DFT results

The etch step (*O)2Si(OH)2 + HF(g) + NH3(g) → (*O)SiF(OH)2 + *OH + NH3(g) (HF breaking the Si-O back bond, with NH3 as the proton's relay) on OH-covered SiO2 (0001) surface (α-quartz model) with 9.7 silanediol-type hydroxyls per nm², counted as OH (1.44 nm² cell) was studied in transition-state theory on rev-vdW-DF2//r²SCAN+rVV10 (remark: r2SCAN+rVV10 missed its lab check on barriers; a lower path may exist; the products lie above the transition state), where its log10 of the rate constant of crossing the barrier in s⁻¹ (from the adsorbed state, 25 °C) equals -14.3, its log10 of the rate constant of crossing the barrier in s⁻¹ (from the adsorbed state, 250 °C) equals -3.3 and its log10 of the rate constant of crossing the barrier in s⁻¹ (from the adsorbed state, 600 °C) equals 2.6.

the formation of the C2H4⁺/GaBr3⁻ ion pair in electron collisions with free GaBr3(C2H4) molecules was studied in B2GP-PLYP-D3(BJ)//ωB97X-D3(BJ) (remark: not checked against measurements), where its thermochemical threshold energy at 0 K equals 8.72 eV.

Within HSE, Au on In's site in ZnInGaO4 (space group R3m) (ordered model, charge +2) (remark: its small supercell probably lowers the symmetry) is found to have a distance from Au to O (the 6 nearest O) of 2.02 Å and a stretching force constant between Au and O (the 6 nearest O) of 12.3 eV/Å².

Within r²SCAN, β-Ga2O3 (space group C2/m) doped with 9.5×10²⁰ cm⁻³ Sn substituting for 2.5% of the Ga (periodic array of neutral dopants, site beside 6 O, at the undoped r2SCAN lattice) (remark: the same calculation in HSE06 missed its lab check) is found to have a change from spin-orbit coupling in the optical effective mass (undoped host with as many electrons in rigid bands) of 0.0 %.

An In atom (bonded to 5 O; 3.49 Å from the defect) at an O vacancy holding one H (charge -1; as H on metal; the missing O was bonded to 1 In and 3 Zn; nearest metals Zn at 1.5 Å, Zn at 2.0 Å, Zn at 2.1 Å, In at 2.1 Å and In at 3.5 Å) in amorphous In-Zn oxide (In:Zn = 1:3) was studied in r²SCAN (remark: such values missed their lab check, which had only other elements; a learned potential made the glass; it may ionize in a larger cell; metals trap two of the electrons, and in HSE06 such forms are almost never as stable as charge +1), where its quadrupole coupling C_Q of ¹¹⁵In equals -162 MHz and its field-gradient asymmetry η equals 0.52.

an La atom dissolved interstitially in amorphous Si3N4 (mean over cells' lowest sites) was studied in PBEsol on r²SCAN geometries (remark: not checked against measurements; a learned potential made the glass; the guest binds to a flaw of the glass in some cells; a charge between them is left out, as it didn't stay on the guest), where its transition level above valence band (+3/+1) equals 0.78 eV.

aqueous-phase Ge–H bond breaking induced by OH⁻ in the Ge(GeH3)2(SiH3)–H cluster representing SiGe (3 further explicit waters, etchant at 1 mol/L, direct path with no adduct) was studied in PBE0-D3(BJ)/SMD//B3LYP-D4 (remark: this method missed its lab check; no saddle was found, so a constrained structure stands in for it), where its Gibbs energy of the first transition state relative to the separated reactants (Ge-O forms and Ge-H breaks, 25 °C) equals 126.5 kJ/mol.

Within RPBE ΔSCF on r²SCAN+rVV10 geometries, a surface Rh atom (bonded to 9 Rh, and to O of the adsorbate; 0.1 Å above the adsorbate-free surface's top heavy atom; one of 3 alike) beside intact adsorbed O2 on clean Rh(111) (coverage 1.01 per nm²) is found to have a core-level Rh 3d5/2 binding energy (from the Fermi level, calibrated to one measured line) of 307.02 eV and a core-level Rh 3d5/2 binding-energy shift (relative to the substrate's own line) of -0.20 eV.

Within HSE, nitrogen substituting for oxygen in amorphous indium zinc oxide with In:Zn = 1:2 (at an O site originally bonded to Zn at 1.93 Å, Zn at 2.07 Å, Zn at 2.07 Å, Zn at 2.15 Å, Zn at 2.16 Å, Fermi level at the conduction band minimum, against ½N2 and ½O2) (remark: a learned potential made the glass; not checked against measurements, and a related check on crystals missed; one site in one model) is found to have a formation energy (charge +1) of 5.00 eV and a formation energy (charge -1) of 3.63 eV.

atomic O on the Ir(111) surface (1.7 O atoms/nm², most stable site) was studied in r²SCAN+rVV10 on rescaled rev-vdW-DF2 geometries (remark: the same calculation in rev-vdW-DF2 missed its lab check on pure metals), where its adsorption energy (O taken from gaseous H2O minus H2, negative if exothermic) equals 0.47 eV.

A surface Al atom (bonded to 3 O, and to Cl of the adsorbate; 0.1 Å below the adsorbate-free surface's top heavy atom) beside reacted HCl (split into Cl (on Al) and H (on O)) on bare amorphous Al2O3 substrate (coverage 0.90 per nm²) was studied in r²SCAN ΔSCF on r²SCAN+rVV10 geometries (remark: its lab check passed, but had no case like this; one small patch, and a learned potential made the glass; its calibration, in a metal, may not carry over; other products may be lower), where its core-level Al 2p3/2 binding energy (from the vacuum level of the adsorbate-free surface, calibrated to one measured line) equals 79.94 eV.

the gas-phase reaction Zr(SiMe3)(NMe2)3 → Zr(NMe2)3 + SiMe3 was studied in PBE0-D3(BJ), where its Zr-Si distance to the leaving ligand in the reactant equals 2.772 Å, its total Wiberg-Mayer bond order to the leaving ligand equals 0.78, its relaxed force constant of the bond that breaks equals 99 N/m, its Bader charge on the leaving ligand in the reactant equals -0.47 e and its electronic dissociation energy to unrelaxed fragments equals 274 kJ/mol.

Within rev-vdW-DF2, CH2CCCCH* + O* → CHCCCCH* + OH* on Mo(110) (remark: this method missed its lab check) is found to have an activation barrier from the separately adsorbed reactants of 1.47 eV.

Within PBEsol (partly with r²SCAN force constants) + T-matrix and Boltzmann transport, a silver-for-carbon substitution (AgC) in 4H-SiC (space group P6_3mc, hexagonal) (4H polytype, hexagonal (h) C site, charge +3, no free-carrier scattering, 1e20 defects/cm³, averaged over directions) (remark: the same calculation in r2SCAN missed its lab check on dopants that give free carriers; the defect's scattering is probably a little low; from a small supercell, whose images affect the defect strongly) is found to have a lattice thermal conductivity at 300 K (with only the defect's force-constant change) of 170 W/(m K).

A substitutional cadmium impurity (CdSi) in diamond cubic Si (space group Fd-3m, cubic) (in its lowest form at each charge) was studied in DD-r²SCAN, where its lowest principal value of the elastic dipole (positive if it expands the crystal) (charge -1, Fermi level at the valence band top) equals 0.8 eV, its middle principal value of the elastic dipole (positive if it expands the crystal) (charge -1, Fermi level at the valence band top) equals 8.6 eV and its highest principal value of the elastic dipole (positive if it expands the crystal) (charge -1, Fermi level at the valence band top) equals 8.6 eV.

La on Mg's site in MgZn7Se8 (space group F-43m) (an ordered alloy) was studied in r²SCAN with HSE06 band edges (remark: this method missed its lab check), where its highest stable charge equals 1 e and its lowest stable charge equals 0.00 e.

Within r²SCAN, an O atom (bonded to 2 In and 2 Zn; 2.81 Å from the defect) at interstitial H (charge -1; as H on metal; nearest metals Zn at 1.7 Å, In at 2.0 Å, Zn at 2.5 Å, Ga at 3.1 Å and Zn at 3.1 Å) in amorphous In-Ga-Zn oxide (In:Ga:Zn = 1:1:2) (remark: not checked against measurements; a learned potential made the glass; usually not the lowest form at this charge; without the cell's charged background, about 0.2 eV higher per unit of positive charge; with the core hole its sign may differ) is found to have an initial-state O 1s binding-energy shift (relative to its element's mean in the defect-free film) of 0.08 eV and an initial-state O 1s binding-energy shift (relative to the same atom without the defect) of -0.11 eV.

A carbon-for-nitrogen substitution (CN) in wurtzite AlN (charge -1, no free-carrier scattering, 1e20 defects/cm³) was studied in HSE06 (partly with r²SCAN force constants) + T-matrix and Boltzmann transport (remark: the same calculation in r2SCAN missed its lab check on dopants that give free carriers; the change in the bonds probably reaches beyond the atoms calculated), where its mean phonon-defect scattering rate from the mass change alone (2 THz) equals 0.00061 ns⁻¹, its mean phonon-defect scattering rate from the mass change alone (3 THz) equals 0.0030 ns⁻¹, its mean phonon-defect scattering rate from the mass change alone (4 THz) equals 0.0095 ns⁻¹, its mean phonon-defect scattering rate from the mass change alone (6 THz) equals 0.052 ns⁻¹, its mean phonon-defect scattering rate from the mass change alone (8 THz) equals 0.25 ns⁻¹ and its mean phonon-defect scattering rate from the mass change alone (12 THz) equals 0.16 ns⁻¹.

Within RPBE//rev-vdW-DF2, the reaction Ru(CH2CHCHCH2)(PhEt)* + O* → Ru(PhEt)* + CH2CHCHCH2O* on Ru(10-15) (PhEt: ethylbenzene) (remark: only an estimate, as no saddle converged) is found to have an activation barrier from the separately adsorbed reactants of 1.11 eV.

Within B2GP-PLYP-D3(BJ)//ωB97X-D3(BJ), the gas-phase ion-pair formation e⁻ + SnMe(OMe) → Sn(OMe)⁺ + CH3⁻ + e⁻ (remark: not checked against measurements) is found to have a thermochemical threshold energy at 0 K of 8.82 eV.

Within RPBE//rev-vdW-DF2, Ta(NH)* on the N-terminated ε-TaN(10-11) surface (remark: the same calculation in rev-vdW-DF2 missed its lab check) is found to have a formation energy (against Ta(s), NH3(g) and H2(g)) of -0.05 eV.

Within PBEsol (partly with r²SCAN force constants) + T-matrix, interstitial Zn in zinc-blende AlAs (space group F-43m) (charge +2) (remark: not checked against measurements; the defect's scattering is probably a little low; a weak resonance can come from the cell's size) is found to have a resonant phonon-scattering frequency of 4.3 THz.

Within scalar-relativistic r²SCAN, a free pair of neutral chlorine and mercury atoms (lowest electronic state found, head-on collision, by centre-of-mass energy) (remark: not checked against measurements) is found to have a distance of closest approach (at 1 eV) of 1.907 Å, a distance of closest approach (at 3 eV) of 1.798 Å, a distance of closest approach (at 10 eV) of 1.603 Å, a distance of closest approach (at 30 eV) of 1.372 Å, a distance of closest approach (at 100 eV) of 1.091 Å and a distance of closest approach (at 300 eV) of 0.852 Å.

A sulfur-for-oxygen substitution (SO) in rhombohedral Pb2ZrTiO6 (space group R3m, rhombohedral) (on the 9b site with 1 Ti + 1 Zr neighbours at a mean 2.05 Å) was studied in DD-RSH-CAM (remark: an unsure finite-size correction), where its transition level above valence band (+6/0) equals 1.56 eV and its transition level below conduction band (+6/0) equals 2.83 eV.